DFT results

Q: What does r2SCAN+SOC give for TiRh4Al3 (P4/mmm)?
A: The DOS near E_F (about ±0.2 eV) is 0.488 states/eV per atom.

Task: estimate the HSE06 result for FeAl (Imma) (at 2 GPa) (remark: doubtful: it relaxed to a cell whose proportions differ from the given one's by over 8%).
Answer: total magnetic moment per atom 1.3 μ_B/atom

Q: What does SevenNet-l3i5+D3(BJ) (machine-learned potential) give for In7P5As2 (R3m, no. 160) (remark: without LO-TO splitting)?
A: The maximum zone-center phonon frequency (no LO-TO splitting) is 343 cm-1.

Task: estimate the r2SCAN result for Ti3Cu (Pm-3n).
Answer: bulk resistivity at room temperature 53 μΩ-cm